First-principles data

compound  space group  case  method  remark  substitution energy E_sub [eV]
GaLa2Pt3Si4  C222, #21  Lu substituting for La, 1-in-6 replacement  WC  doubtful: it includes the strain energy of another functional's geometry  0.86
GaRu2Y5  Fmmm, #69  Ge substituting for Ga, 1-in-4 replacement  DFT (PBEsol)  -  -0.55
ScPtGa  P31m  Cd substituting for Ga, 1 in 9  r2SCAN meta-GGA  -  0.92
AsBGaP  R3m, #160  Si substituting for Ga, (0001) biaxial strain ε_∥ = -1.2% (ordered-cell indexing), 1 of 7 sublattice sites  PET-MAD-S 1.6 (machine-learned potential)  -  0.18
Cd5HgS2Te4  P3m1, #156  Bi substituting for Te (site 4 of 4), 1-in-12 replacement  PBEsol+D3  doubtful: it includes the strain energy of another functional's geometry  1.56
Re3S4TaTe4  R3m, #160  As substituting for S (next to 3 Re), 1-in-16 replacement  r2SCAN meta-GGA  -  1.16
Na2TlPO4  I-42m  F substituting for O, 1 in 16  r2SCAN meta-GGA  doubtful  1.75
c-N4Zr3  -  Y substituting for Zr, 1-in-12 replacement  r2SCAN+SOC  -  1.52
AlCo2Si2  P-3m1, #164  Ir substituting for Co, 1-in-18 replacement  HSE06 hybrid DFT  doubtful: it includes the strain energy of another functional's geometry  -0.64
AsPdZr  P31m, #157  Nb substituting for Zr, 1-in-9 replacement  r2SCAN+SOC  doubtful: it includes the strain energy of another functional's geometry  1.51
Bi6I12PbPt  R-3, #148  Br substituting for I (3-fold site), 1-in-24 replacement  HSE06+D3(BJ)  doubtful: it includes the strain energy of another functional's geometry  -0.15
HHgOF  P212121  Cd substituting for Hg, 1 in 8  HSE06+D3(BJ)  -  -1.99
Cu8In3Mg  P3m1, #156  Si substituting for In (next to 12 Cu, 3 In and 1 Mg), 1-in-9 replacement  DFT (PBEsol)  -  0.63
Nb5Ru  C2/m, #12  Sc substituting for Nb (site 1 of 3), 1-in-20 replacement  DFT (PBEsol)  -  0.11
Ca5SrTe6  C2/m, #12  Bi substituting for Te (site 1 of 2), 1-in-18 replacement  SevenNet-l3i5+D3(BJ) (machine-learned potential)  -  2.18
Au2Si2Y  I4/mmm, #139  Sn substituting for Si, 1-in-10 replacement  rMS-RPBEl  doubtful: it includes the strain energy of another functional's geometry  0.51